DFT results

## CaO6Pt3 (Cmmm)
DFT-HSE06 results
formation energy: -1.10 eV atom⁻¹

## fcc germanium, NSP calculation
DFT-r2SCAN results
mass per unit volume: 6.34 g/cm³
energy of cohesion: 3.30 eV atom⁻¹
N(E_F): 0.43 per eV per atom
experiment: Ge (Fd-3m): density 5.33 g/cm³ (300 K, intrinsic), cohesive energy 372 kJ/mol (bulk heat of sublimation)

## BiCaLaO6Sr (Pc), V(O)
r²SCAN, against HSE06's band edges results
O vacancy donor level below the CBM: 1.72 eV
ionization energy of the deepest defect level, measured from the nearer band edge: 1.84 eV

## Br8Hg2K2Ni (C2/m)
r²SCAN+rVV10 results
volume: 29.4 A^3/atom

## Ni2PtSi4(10-10) surface (R-3m), NSP calculation
DFT-r2SCAN results
surface energy σ: 1.64 J m-2

## sinoite (disilicon dinitride oxide)
G0W0 with the Bethe-Salpeter equation (from r²SCAN) results
theoretical G0W0+BSE optical gap: 7.09 eV
G0W0-BSE energy of the first direct exciton: 7.09 eV
theoretical excitonic binding energy entering the optical bandgap: 0.54 eV

## Ga5Ni2Y (Immm)
DFT-r2SCAN results
K_0: 108 GPa

## B36CSi9Tm2 (Cm)
DFT-HSE06 results
remark: 4f levels left out
theoretical bandgap: 1.88 eV

## FeB-type YCu (Pnma), (001) surface
DFT-r2SCAN results
surface energy σ: 1.25 J m-2

## Hg3In2S6 (R3)
DFT-r2SCAN results
theoretical bandgap: 0.95 eV

## CoScSn(1 0 1) surface (Pnma)
RPBE results
RPBE E_ads(NH3, molecular): -0.80 eV

## Bi2Na3PSr3 (P-62m)
DD-r²SCANH with spin-orbit coupling results
theoretical bandgap: 1.29 eV

## BMoW(1 0 0) surface (Fmmm)
DFT-r2SCAN results
surface energy σ: 3.11 J m-2

## hexagonal Al4C4Si
G0W0 from r²SCAN results
theoretical G0W0+SOC direct band gap: 2.92 eV
theoretical ΔE_g (direct minus fundamental, SOC-corrected G0W0): 0.71 eV

## ordered InAs0.75P0.25 (Pmm2), Ga(i)
r²SCAN+rVV10, against HSE06's band edges results
ionization energy of the deepest defect level, measured from the nearer band edge: 0.24 eV

## tungsten tetraboride (WB4) (P63/mmc)
DFT-r2SCAN results
volume: 9.2 A^3/atom